First-principles data

With PBEsol on r²SCAN+rVV10 geometries, we obtain for an isolated slab with 6 metal-atom layers built from bulk P42/nmc ZrO₂ in the (110) orientation (hkl for a 3.6 × 3.6 × 5.2 Å cell, 1 O_ads (peroxo) per 26 Å² cell per side) (remark: not checked against measurements) an energy of the crystal that it was cut from relative to the bulk monoclinic (P21/c) phase of 78.7 meV per cation. Calculations on a free-standing (101) slab of polar orthorhombic (Pca21) Hf₀.₅Zr₀.₅O₂ with 16 cation layers (bare faces, alternately stacked Hf and Zr planes, polar direction parallel to c) with one-shot HSE06 on r²SCAN+rVV10 orbitals and geometries (remark: not checked against measurements) yield an energy of the crystal that it was cut from relative to the bulk monoclinic (P21/c) phase of 66.1 meV per cation. With HSE06 on r²SCAN+rVV10 geometries, we obtain for a free-standing (101) slab of polar orthorhombic (Pca21) HfO₂ with 8 cation layers (polar direction c, 36 Å² surface cell with 2 F⁻ attached to the positive face and 2 O exchanged for F on the negative face) (remark: not checked against measurements) an energy of the crystal that it was cut from relative to the bulk monoclinic (P21/c) phase of 72.4 meV per cation.